Crystal & Space group & Theory & Result \\
\hline
LaIrGa & No. 62 & r2SCAN & mean Bader basin volume (La) 20.7 Å³; mean Bader basin volume (Ir) 25.9 Å³; mean Bader basin volume (Ga) 16.0 Å³ \\
CsSmCdSe$_3$ & No. 63 & r2SCAN+rVV10 & mean Bader basin volume (Cs) 38.2 Å³; mean Bader basin volume (Sm) 18.6 Å³; mean Bader basin volume (Cd) 20.2 Å³; mean Bader basin volume (Se) 38.0 Å³ \\